Simulation summary

We ran rVV10 on SnGe$_{4}$SeTe$_{4}$ (R3m) (ε$_{biax}$ = +2.4% in the (0001) plane, all other strains zero) and found that its mean nearest-neighbour distance is 2.910 angstrom, its minimum distance from Se to its nearest neighbors is 2.897 angstrom and its distance from Se to its farthest first-shell neighbor is 3.283 angstrom.